DFT results

ωB97M-V/SMD//B3LYP-D4 predicts that the initial intermediate in aqueous-phase Ta–O bond breaking by HF2⁻ in the TaO(OH)2–OTaO(OH)2 cluster model of Ta2O5 (3 further explicit waters, etchant at 1 mol/L, a path on which the metal first binds the new group; at this point: with the bond whole and a new group other than water on the metal) has a Wiberg bond index of the Ta–O bond to the leaving group of 1.08, an IAO atomic charge at the Ta centre of 2.07 e, an intrinsic atomic orbital (IAO) charge of the departing oxygen of -0.80 e and a Wiberg bond order (WBO) of the new tantalum–fluorine bond of 0.58.
ωB97M-V/SMD//B3LYP-D4 predicts that the intermediate species in Ta–O bond rupture via NH3 attack on TaO(OH)2-OTaO(OH)2 (a molecular model of Ta2O5) in aqueous medium (3 further explicit waters, etchant at 1 mol/L, a path on which the metal first binds the new group; at this point: with the bond whole and a new group other than water on the metal) has a Wiberg bond index of the Ta–O bond to the leaving group of 0.99, an IAO atomic charge at the Ta centre of 1.96 e, an intrinsic atomic orbital (IAO) charge of the departing oxygen of -0.81 e and a Wiberg bond order (WBO) of the new tantalum–nitrogen bond of 0.34.
ωB97M-V/SMD//B3LYP-D4 gives the third transition state in the aqueous cleavage of the Ta-O bond of TaO(OH)2-OTaO(OH)2 (a cluster model of Ta2O5) by NH2OH (by its O) (3 further explicit waters, etchant at 1 mol/L, a path on which the metal first binds the new group; at this point: Ta-O breaks) a Wiberg bond index of the Ta–O bond to the leaving group of 0.04, an IAO atomic charge at the Ta centre of 1.93 e and an intrinsic atomic orbital (IAO) charge of the departing oxygen of -0.83 e.
ωB97M-V/SMD//B3LYP-D4 gives the third transition state in the aqueous cleavage of the Ta-O bond of TaO(OH)2-OTaO(OH)2 (a cluster model of Ta2O5) by acetic acid (3 further explicit waters, etchant at 1 mol/L, a path on which the metal first binds the new group; at this point: Ta-O breaks) a Wiberg bond index of the Ta–O bond to the leaving group of 0.05, an IAO atomic charge at the Ta centre of 2.07 e and an intrinsic atomic orbital (IAO) charge of the departing oxygen of -0.83 e.